{"formula": "PdSeI", "sg": "P42/mmc, no. 131", "xc": "optB86b-vdW", "ΔE for release of solid I [eV per I atom]": 0.172}
{"formula": "AuInI4", "sg": "I-4, no. 82", "xc": "r2SCAN+rVV10", "remark": "the crystal is unstable", "ΔE for release of solid I [eV per I atom]": -0.26}